DFT results

Within r2SCAN shifted to the HSE06 gap, orthorhombic IrBaK2O5 [Immm, no. 71] is found to have a refractive index at 589 nm for light polarized along a of 3.30, a refractive index at 589 nm for light polarized along b of 2.76 and a refractive index along the c axis at 589 nm of 2.37.

Within r2SCAN+rVV10 shifted to the HSE06 gap, orthorhombic CdHgTe2 [Pmn21, no. 31] is found to have a refractive index at 589 nm for light polarized along a of 3.22, a refractive index at 589 nm for light polarized along b of 3.19 and a refractive index along the c axis at 589 nm of 3.21.

Within r2SCAN+rVV10 shifted to the HSE06 gap, trigonal LaSrKCl6 [P-31c, no. 163] is found to have a refractive index perpendicular to the c axis at 589 nm of 1.64 and a refractive index along the c axis at 589 nm of 1.61.

Within r2SCAN shifted to the HSE06 gap, monoclinic Pd3Ca2O8 [C2/m, no. 12] is found to have an index of refraction for 589 nm light polarized perpendicular to the bc-plane of 2.40, a refractive index along the c axis at 589 nm of 2.63 and a refractive index at 589 nm for light polarized along b of 2.65.

triclinic C26H30N8NiS4 [P-1, no. 2] was studied in r2SCAN+rVV10 shifted to the HSE06 gap, where its refractive index (589 nm, 46° from c) equals 1.69, its refractive index n at 34° from [010] (λ = 589 nm) equals 2.09 and its refractive index (589 nm, 48° from c) equals 2.23.

olivine LiFeAsO4 [Pnma] was studied in r2SCAN+U shifted to the HSE06 gap, where its refractive index at 589 nm for light polarized along a equals 1.84, its refractive index at 589 nm for light polarized along b equals 1.82 and its refractive index along the c axis at 589 nm equals 1.88.

RbZnCrCl6 [P312] was studied in r2SCAN+U+rVV10 shifted to the HSE06 gap, where its refractive index perpendicular to the c axis at 589 nm equals 1.79 and its refractive index along the c axis at 589 nm equals 1.76.

Within r2SCAN shifted to the HSE06 gap, tetragonal Ti3Ca4O10 [I4/mmm, no. 139] is found to have a refractive index perpendicular to the c axis at 589 nm of 2.20 and a refractive index along the c axis at 589 nm of 2.23.